First-principles data

| crystal | space group | theory | spectral width of the hyperbolic regime [eV] | avg. Im ε_inter for λ from 800 to 2500 nm |
|---|---|---|---|---|
| NiIrTe4 | P2/m | r2SCAN+rVV10 | 0.00 | 33 |
| La2Ag5Al3 | P-4m2 | r2SCAN meta-GGA | 0.00 | 39 |
| SrAl5 | P6/mmm | r2SCAN meta-GGA | 0.00 | 51 |
| V6IrGa | Amm2 | r2SCAN meta-GGA | 0.00 | 66 |
| BaRh2GaAs | I4mm | r2SCAN meta-GGA | 0.00 | 20 |
| Mg3Zn2In2 | C2/m | r2SCAN meta-GGA | 0.00 | 50 |
| YCu2Zn4 | I4/mmm | r2SCAN meta-GGA | 0.00 | 30 |
| Mg7Ni2Cu2 | C2/m | r2SCAN meta-GGA | 0.00 | 43 |
| NbRh | Pmma | r2SCAN meta-GGA | 0.00 | 57 |
| Ti2NbPd | P4/mmm | r2SCAN meta-GGA | 0.00 | 51 |
| Ni5Si2 | C2/c | r2SCAN meta-GGA | 0.00 | 38 |
| Ca2Rh4AgSb3 | P-4m2 | r2SCAN meta-GGA | 0.00 | 34 |
| LiRh3 | Imm2 | r2SCAN meta-GGA | 0.00 | 63 |
| YMg5Ni2 | Immm | r2SCAN meta-GGA | 0.00 | 38 |
| CuPt3O6 | Cmmm | r2SCAN+U | 0.41 | 1.3 |
| In3Ga4Sn4 | Amm2 | r2SCAN meta-GGA | 0.00 | 117 |
| Y8Ge3Te5 | R-3m | r2SCAN+rVV10 | 0.00 | 3.7 |
| K3PtP2 | C2/c | r2SCAN+rVV10 | 0.76 | 0.58 |
| AgS | P63/mmc | r2SCAN meta-GGA | 0.83 | 2.3 |
| BaIrPdGe2 | I-4m2 | r2SCAN meta-GGA | 0.00 | 24 |
| Hf3Ag5 | P4/mmm | r2SCAN meta-GGA | 0.00 | 48 |
| LaAu6Al3 | P1 | r2SCAN meta-GGA | 0.00 | 48 |
| Sc3Hf2Zr3 | Immm | r2SCAN meta-GGA | 0.00 | 44 |
| Y2AuZn3 | Fmmm | r2SCAN meta-GGA | 0.00 | 34 |